{"formula": "a Ga dangling bond (backed by three N) with added OH near the interface of Si3N4 on the polar faces of GaN", "case": "0.6 Å into the GaN from interface 1, the Ga face, (0001), of GaN against Si3N4", "xc": "r²SCAN", "remark": "one site in one model; the site was built around H, so may be tight; a lower structure may be missing; the passivant also bonds to other atoms; its depth differs with its charge; not checked against measurements", "free-radical OH binding energy (positive for binding), total charge 0 unchanged [eV]": 5.49, "OH dissociation energy to the free OH radical, Fermi level at the valence-band edge of GaN [eV]": 3.52, "Eb relative to an isolated OH radical (positive if bound), EF at midgap of GaN [eV]": 4.70}
{"formula": "Al dangling bond (backed by three N) with added OH near the interface of Si3N4 on the polar faces of Al0.25Ga0.75N", "case": "0.7 Å into Al0.25Ga0.75N from its metal-face (0001) plane, which forms interface 1 with Si3N4", "xc": "HSE06", "remark": "one site in one model; the site was built around H, so may be tight; a lower structure may be missing; its depth differs with its charge; not checked against measurements", "free-radical OH binding energy (positive for binding), total charge 0 unchanged [eV]": 5.36, "OH dissociation energy to the free OH radical, Fermi level at the valence-band edge of Al0.25Ga0.75N [eV]": 2.17, "Eb relative to an isolated OH radical (positive if bound), EF at midgap of Al0.25Ga0.75N [eV]": 4.03, "OH removal energy to a free OH radical with EF at the Al0.25Ga0.75N conduction-band minimum [eV]": 5.36}